DFT results

Crystal; Space group; System; Functional; Remark; Result
aqueous conversion of [Sn(C2H4O2)(OH)(H2O)2]⁺ (distorted seesaw, singlet, ligand bound by 1 carboxyl O, protonated at carboxyl O) to [Sn(C2H3O2)(H2O)2]⁺ (pyramidal, with the ion at the apex, singlet, ligand bound by 2 carboxyl O); -; "balanced by liquid water; ligand, in any protonation state: acetate"; LC-ωPBE-D3(BJ)/SMD//B3LYP-D4 with no outer waters; not checked against measurements; standard Gibbs energy change at 25 °C -11.2 kJ/mol
bare NiAl(110); -; Si atom (bonded to 2 H, and to 2 Ni of the surface) of intact adsorbed SiH2I2, coverage 1.08 per nm²; r2SCAN ΔSCF on r2SCAN+rVV10 geometries; "not checked against measurements; partly dissociated, with a bond stretched by over 18%"; "binding-energy shift ΔEB of the Si 2p3/2 level from that of Si bound to 2 H and 2 I in gaseous SiH2I2 after addition of the adsorbate-free surface's work function φ -3.03 eV; initial-state component of the Si 2p3/2 chemical shift with respect to silicon bonded to 2 hydrogen and 2 iodine atoms in gaseous SiH2I2, after adding the work function of the surface before adsorption -0.31 eV; final-state (screening) part of the Si 2p3/2 shift (relative to Si bonded to 2 H and 2 I in gaseous SiH2I2, after adding the adsorbate-free surface's work function) -2.72 eV"
La,Nb-codoped polar orthorhombic ZrO2 (Pca2₁) with 6.25% La and 6.25% Nb on the cation sites; -; zero pressure, one Zr28La2Nb2O64 SQS; r2SCAN+rVV10; -; "average transverse effective charge Z*T of La 4.36 e; average transverse effective charge Z*T of Zr 5.40 e; average transverse effective charge Z*T of Nb 6.27 e; average transverse effective charge Z*T of O -2.69 e"
oxygen-deficient Dy-doped rutile TiO2 (2 Ti-site Dy and 1 O vacancy in 8 f.u.); -; lowest-energy configuration found, zero stress, space group Imm2, ideal rutile axes a ≤ b; r2SCAN+rVV10; "not checked against measurements; undoped rutile TiO2 comes out much too soft; includes local shifts around the defects"; "mean Ti polar displacement ⟨ua⟩ 0.081 Å; mean polar displacement Δ_Ti along b 0.081 Å; polar displacement parallel to c averaged over titanium sites 0.000 Å; ionic dipole moment per unit volume from formal charges 10.0 μC cm⁻²"
bare α-Al2O3(0001); -; Si atom (bonded to H and 3 N) of intact adsorbed SiH(NMe2)3, coverage 0.73 per nm²; PBEsol ΔSCF on r2SCAN+rVV10 geometries; its lab check passed, but had no case like this; Si 2p3/2 XPS peak position on a binding-energy scale zeroed at the adsorbate-free surface's vacuum level and calibrated with one measured line 107.86 eV
YB12 (yttrium dodecaboride); Fm-3m; at the r2SCAN equilibrium geometry; r2SCAN with spin–orbit coupling + Boltzmann transport with a constant relaxation time; the same calculation in r2SCAN missed its lab check on Hall coefficients for a constant mean free path; initial slope dρ_H/dB of the ordinary Hall resistivity at 295 K (negative if electron-like) -4.53 ×10⁻¹⁰ m³/C
reaction chain-C6* → 2 CCC* on Al-terminated γ-TiAl(110); -; chain-C6: a chain of bare carbon atoms; optB88-vdW//rev-vdW-DF2; not checked against measurements; surface reaction energy ΔE, each adsorbate in its own cell -0.48 eV
amorphous SiO2 with 4.1 F per nm²; -; "etch step (*O)SiF3 + HF(g) + NH3(g) → *OH + NH3(g) + SiF4(g) (HF breaking the last Si-O back bond, with NH3 as the proton's relay; once the site has reacted with 1 HF), at the Si that starts bonded to F at 1.56, F at 1.57, F at 1.57 and O at 1.61 Å, whose 1.61 Å bond breaks, 1.45 nm² cell"; r2SCAN+rVV10; "this method missed its lab check on barriers; a barrierless path may exist; a higher saddle may lie on the way; one patch of a glass that a learned potential made; one site of one small amorphous model; the saddle covers only a later part of the step; the saddle covers only part of the step; the surface is metastable, as it has a lower form"; reverse barrier from the adsorbed products 0.11 eV